First-principles data

Compound & Space group & System & Functional & Computed bandgap energy [eV] & experiment \\
\hline
TaNiRhZn & I$\bar{4}$m2 & - & r²SCAN+rVV10 & 0.00 & - \\
HfPd$_6$Zn & P4/mmm & +1.5% biaxial strain in the (001) plane, other dimensions held & DFT-PBEsol & 0.00 & - \\
InAlPAs & Pmm2 & on the lattice of InGaPAs & DFT-r2SCAN & 1.48 & - \\
ordered MgS$_{0.5}$Se$_{0.5}$ & P3m1 & - & DFT-r2SCAN & 3.54 & - \\
trigonal barium disilicide & - & -1.5% biaxial strain in the (11-20) plane & DFT-HSE06 & 0.00 & unstrained BaSi2 (orthorhombic BaSi2 type, Pnma): band gap 1.3 eV (300 K, indirect) \\
K2CuIrH6 & P-3m1 & -0.5% biaxial strain in the (0001) plane & evGW0@PBEsol & 3.75 & - \\
SrZn2Ag3 & P6/mmm & - & HSEsol & 0.00 & - \\
cubic antiperovskite Sr$_3$SnO & - & - & HSE12 & 0.38 & - \\